| Crystal | Space group | Case | Method | Formation energy of a 5 nm particle, from slabs that a learned potential relaxed and DFT didn't [eV per atom] |
|---|---|---|---|---|
| P4 Si1 Sn1 Zn2 | I-4 | - | r2SCAN+rVV10, with faces that a learned potential relaxed and DFT didn't | -0.144 |
| Sr3VO5 | P4/ncc | - | r2SCAN, with faces that a learned potential relaxed and DFT didn't | -2.866 |
| As24 Mg1 Si20 | C2/m | - | r2SCAN+rVV10, with faces that a learned potential relaxed and DFT didn't | 0.003 |
| KNb5O8 | P4/m | - | r2SCAN, with faces that a learned potential relaxed and DFT didn't | -2.420 |
| As2 Mo2 Ta2 W3 | I4/mmm | - | r2SCAN+rVV10, with faces that a learned potential relaxed and DFT didn't | 0.023 |
| siliceous ferrierite (SiO2) | Immm | - | r2SCAN+rVV10, with faces that a learned potential relaxed and DFT didn't | -2.760 |
| Cu1 Li1 Mg1 Se4 Si1 | I-4 | - | r2SCAN+rVV10, with faces that a learned potential relaxed and DFT didn't | -0.759 |
| Ca6 O1 Sn2 | Fm-3m | face: (1 0 0) | r2SCAN, with faces that a learned potential relaxed and DFT didn't | -1.057 |
| Cu2 Gd1 K1 O4 | P4/mmm | - | r2SCAN+U+rVV10, with faces that a learned potential relaxed and DFT didn't | -1.806 |
| B12 Ti13 | Cmmm | - | r2SCAN, with faces that a learned potential relaxed and DFT didn't | -0.511 |
| Na2 O13 Si6 | C2/c | - | r2SCAN, with faces that a learned potential relaxed and DFT didn't | -2.755 |
| 2H-MoS2 | P63/mmc | - | r2SCAN+D4, with faces that a learned potential relaxed and DFT didn't | -0.860 |
| Al1 Ca1 Cl1 O5 Y2 | P4/nmm | - | r2SCAN+rVV10, with faces that a learned potential relaxed and DFT didn't | -3.428 |
| CsNaO | P213 | - | PBEsol, with faces that a learned potential relaxed and DFT didn't | -1.056 |
| S5 Sr1 Zn4 | P213 | - | r2SCAN+rVV10, with faces that a learned potential relaxed and DFT didn't | -1.086 |
| La3Cu3As4 | I-43d | - | r2SCAN+rVV10, with faces that a learned potential relaxed and DFT didn't | -0.855 |
| B16 Bi7 Hf12 K1 | P3m1 | - | r2SCAN+rVV10, with faces that a learned potential relaxed and DFT didn't | -0.649 |
| La5 Rh1 Te4 | C2/m | - | r2SCAN+rVV10, with faces that a learned potential relaxed and DFT didn't | -1.423 |
| Fe2SnSe5 | P21/c | - | r2SCAN+rVV10, with faces that a learned potential relaxed and DFT didn't | -0.228 |
| Ba1 Ga2 Si4 Te12 | I422 | - | PBEsol, with faces that a learned potential relaxed and DFT didn't | -0.175 |
| As1 Cs2 In1 Te1 | Pbcm | - | r2SCAN+rVV10, with faces that a learned potential relaxed and DFT didn't | -0.752 |
| Ca5 Ge2 H1 I1 | I4/mcm | face: (0 0 1) | r2SCAN, with faces that a learned potential relaxed and DFT didn't | -0.699 |
| O9 Ti4 Tl2 | C2/m | - | r2SCAN+rVV10, with faces that a learned potential relaxed and DFT didn't | -2.808 |
| O4 Sc1 V2 | I41/amd | - | r2SCAN, with faces that a learned potential relaxed and DFT didn't | -2.820 |